DFT results

| Formula | Symmetry | System | Theory | Result |
|---|---|---|---|---|
| Nb3Ni | Pm-3n | - | PBEsol | density of states within about 0.2 eV of the Fermi level 1.141 states/eV per atom; shear modulus (Hill average) 84.69 GPa; Young's modulus (Hill average) 222.3 GPa; elastic constant C11 373.5 GPa; elastic constant C12 109.5 GPa; elastic constant C44 62.46 GPa |
| NbV3C4 | Pmmm | - | vdW-DF2 | density of states within about 0.2 eV of the Fermi level 0.600 states/eV per atom |
| MoPt2Zn | P4/mmm | lattice parameters set to MoRh2Zn values | PBEsol | density of states within about 0.2 eV of the Fermi level 0.623 states/eV per atom; mean Fermi velocity 4.099 10⁵ m/s |
| CrB4 | Immm | uniaxial strain ε = +1.6% along [100] | HSE06 | density of states within about 0.2 eV of the Fermi level 0.079 states/eV per atom; energy relative to the unstrained cell 2.818 meV/atom; uniaxial stress, positive in tension 7.624 GPa |